Simulation summary

NaMnCrTe3 [P-6c2]
functional: r2SCAN meta-GGA
mass density: 5.53 g/cm3
crystal binding energy relative to isolated atoms: 3.06 eV/atom

Y₂Fe₃Ir [No. 166]
functional: r2SCAN meta-GGA
mass density: 8.68 g/cm3
E_hull (compound itself excluded from the hull): 49 meV atom⁻¹
density of states at the Fermi level: 0.40 per eV per atom

HfTi₂O₆ [No. 150], treated as non-magnetic
functional: r²SCAN+rVV10
mass density: 6.30 g/cm3
crystal binding energy relative to isolated atoms: 7.26 eV/atom

PbAuInO₅ [No. 68]
functional: r²SCAN+rVV10
mass density: 10.31 g/cm3
E_hull (compound itself excluded from the hull): 58 meV atom⁻¹
crystal binding energy relative to isolated atoms: 3.99 eV/atom
density of states at the Fermi level: 0.07 per eV per atom

AuPS₄ [No. 2]
functional: rev-vdW-DF2
mass density: 3.88 g/cm3
E_hull (compound itself excluded from the hull): -20 meV atom⁻¹

LiV₃Mo₆N₁₂ [No. 14]
functional: GGA-PBEsol
mass density: 7.06 g/cm3
E_hull (compound itself excluded from the hull): 28 meV atom⁻¹
density of states at the Fermi level: 0.44 per eV per atom

ZnWN2 [P63/mmc]
functional: r2SCAN meta-GGA
mass density: 11.71 g/cm3
E_hull (compound itself excluded from the hull): 35 meV atom⁻¹
crystal binding energy relative to isolated atoms: 5.17 eV/atom

LiAg2F6 [Pc]
functional: r2SCAN meta-GGA
mass density: 4.80 g/cm3
E_hull (compound itself excluded from the hull): 52 meV atom⁻¹
crystal binding energy relative to isolated atoms: 3.05 eV/atom

Ru₂P₂Se [No. 194]
functional: r²SCAN+rVV10
mass density: 7.27 g/cm3
E_hull (compound itself excluded from the hull): 285 meV atom⁻¹
crystal binding energy relative to isolated atoms: 5.03 eV/atom

Sc₆Ge [No. 4]
functional: r2SCAN meta-GGA
mass density: 3.50 g/cm3
E_hull (compound itself excluded from the hull): 61 meV atom⁻¹
crystal binding energy relative to isolated atoms: 4.30 eV/atom
density of states at the Fermi level: 0.75 per eV per atom

MgCd₂As₂ [No. 164]
functional: r²SCAN+rVV10
mass density: 6.03 g/cm3
E_hull (compound itself excluded from the hull): 24 meV atom⁻¹
crystal binding energy relative to isolated atoms: 2.46 eV/atom

FeGaGe₂ [No. 129]
functional: r2SCAN meta-GGA
mass density: 6.71 g/cm3
E_hull (compound itself excluded from the hull): 185 meV atom⁻¹
crystal binding energy relative to isolated atoms: 3.69 eV/atom
density of states at the Fermi level: 0.34 per eV per atom

RuWO₅ [No. 9]
functional: r²SCAN+rVV10
mass density: 7.66 g/cm3
E_hull (compound itself excluded from the hull): 58 meV atom⁻¹
crystal binding energy relative to isolated atoms: 6.00 eV/atom

Cu3NiO5 [P1]
functional: r²SCAN+U
mass density: 6.31 g/cm3
E_hull (compound itself excluded from the hull): 35 meV atom⁻¹
density of states at the Fermi level: 0.27 per eV per atom

Fe2OsAl [P4/nmm]
functional: r2SCAN meta-GGA
mass density: 10.79 g/cm3
E_hull (compound itself excluded from the hull): 78 meV atom⁻¹
crystal binding energy relative to isolated atoms: 5.42 eV/atom
density of states at the Fermi level: 0.68 per eV per atom

zinc-blende CoO [F-43m]
functional: r²SCAN+U
mass density: 5.23 g/cm3
E_hull (compound itself excluded from the hull): 11 meV atom⁻¹
experiment: CoO (rock salt, Fm-3m): density = 6.44 g/cm³ (303 K, X-ray density)

KV₆Se₈ [No. 1]
functional: r²SCAN+rVV10
mass density: 5.37 g/cm3
E_hull (compound itself excluded from the hull): -2 meV atom⁻¹
crystal binding energy relative to isolated atoms: 4.57 eV/atom

Sr5V6O18 [C2/m]
functional: r2SCAN meta-GGA
mass density: 5.19 g/cm3
E_hull (compound itself excluded from the hull): 71 meV atom⁻¹
crystal binding energy relative to isolated atoms: 5.98 eV/atom
density of states at the Fermi level: 0.27 per eV per atom

ZnHfRuO₆ [No. 182]
functional: r2SCAN meta-GGA
mass density: 7.22 g/cm3
E_hull (compound itself excluded from the hull): 178 meV atom⁻¹
crystal binding energy relative to isolated atoms: 5.33 eV/atom
density of states at the Fermi level: 0.23 per eV per atom

CuGaAlPN₄ [No. 82]
functional: r2SCAN meta-GGA
mass density: 5.04 g/cm3
E_hull (compound itself excluded from the hull): -1 meV atom⁻¹
crystal binding energy relative to isolated atoms: 4.86 eV/atom

Rh₂VO₆ [No. 136]
functional: r2SCAN meta-GGA
mass density: 6.41 g/cm3
E_hull (compound itself excluded from the hull): 24 meV atom⁻¹
crystal binding energy relative to isolated atoms: 5.15 eV/atom
density of states at the Fermi level: 0.28 per eV per atom

Ti2FeCoSi [C2/m]
functional: r2SCAN meta-GGA
mass density: 6.10 g/cm3
E_hull (compound itself excluded from the hull): 80 meV atom⁻¹
crystal binding energy relative to isolated atoms: 5.19 eV/atom
density of states at the Fermi level: 0.68 per eV per atom

In₇Ge₃ [No. 164]
functional: r2SCAN meta-GGA
mass density: 6.44 g/cm3
crystal binding energy relative to isolated atoms: 2.83 eV/atom
density of states at the Fermi level: 0.30 per eV per atom

NaReSiO₆ [No. 148]
functional: r2SCAN meta-GGA
mass density: 3.86 g/cm3
E_hull (compound itself excluded from the hull): 118 meV atom⁻¹
crystal binding energy relative to isolated atoms: 5.58 eV/atom